First-principles data

According to r2SCAN, Zr4CuN2 (Cmcm) has an incompressibility of 180 GPa.
According to r2SCAN, fluorite-type ScH2 (Fm-3m) (no spin) has a D_calc of 2.89 g/cm³, a cohesion energy of 3.65 eV per atom and a Fermi-level density of states of 0.224 per eV per atom. When ScH2 (CaF2 type, Fm-3m) is measured, the density is 2.851 g/cm³ (298 K).
At the r2SCAN level, Ba2Mg15Al2 (R-3m) shows a formation energy of -0.06 eV per atom.
According to the study of adsorption in HSE06+D4 (starting from r2SCAN's structures), the Sr5Rh14B10(115) surface (Fmmm) has a HSE06-D4 adsorption energy of CO of -2.30 eV.
At the r2SCAN level, CuHf23N12 (Pmm2) shows a V/N of 15.2 Å³ per atom.
At the the study of adsorption in BEEF-vdW (on RPBE's structures) level, the MoSi2-type Zr2Pd(103) surface (slab: large) shows a BEEF-vdW error estimate for E_ads(H) of 0.07 eV.
At the r2SCAN+rVV10 level, Hf4In5Al (Cmmm) shows a net magnetization of 0.00 Bohr magnetons per atom.
According to r2SCAN+rVV10, HgCd2Te2Se (Cmc21) has an incompressibility of 45 GPa.
At the r2SCAN level, the TaMn2Pt9(001) surface (P4/mmm) shows an E_surf of 2.11 J/m^2.
At the r2SCAN level, La3NiIr2 (Cmcm) shows an incompressibility of 77 GPa.
At the PBE0 level, Sr7Mg16VO24 (P1) (remark: the magnetic order is undecided) shows a net magnetization of 0.06 Bohr magnetons per atom.
According to r2SCAN, Nb8BC7 (Fm-3m) (spin-unpolarized) has a formation energy of -0.64 eV per atom.
According to r2SCAN, Hf5NiSn3 (P63/mcm) has a V/N of 20.2 Å³ per atom.
At the r2SCAN level, cubic Laves phase ScCo2 shows a net magnetization of 0.70 Bohr magnetons per atom.
According to r2SCANh, Ba12Sr4Ti15GeO48 (Cm) has a formation energy of -3.37 eV per atom.
At the r2SCAN level, Ag2ZnIn2S5 (Cm) shows a D_calc of 4.75 g/cm³, a ΔE vs. competing phases of 21 meV per atom and a cohesion energy of 3.31 eV per atom.
At the r2SCAN level, Rh5AgZn6 (Immm) shows a D_calc of 10.35 g/cm³, a ΔE vs. competing phases of -4 meV per atom, a cohesion energy of 3.66 eV per atom and a Fermi-level density of states of 0.38 per eV per atom.
At the r2SCAN level, HfMoNi6 (P-6m2) shows a formation energy of -0.24 eV per atom.
According to the study of adsorption in the RPA (on RPBE's orbitals and structures), the Ta3C2(0001) surface (R-3m) (sites: 2) has an E_top − E_other for CO (RPA, most favorable other site) of 0.72 eV.
At the r2SCAN, against HSE06's band edges level, scandium substituting for titanium in Sr2Ti3O8 (C2/m) shows a donor level below the CBM of 3.54 eV, an acceptor level above the VBM of 1.05 eV and a depth of the defect's deepest level from the nearer band edge of 1.05 eV.
At the r2SCAN level, AgSc7Hf16N16 (Fmmm) shows a net magnetization of 0.00 Bohr magnetons per atom.
According to r2SCAN, the monoclinic nickel diphosphide(100) surface (spin-unpolarized) has a vacuum work function of 5.02 eV.
At the r2SCAN level, the BaAl2Ti2O8(010) surface (C2/c) shows an E_surf of 1.05 J/m^2.
According to HSE06, CuUF6 (R-3) has a calculated smallest valence-to-conduction band separation at the same k-point of 1.14 eV.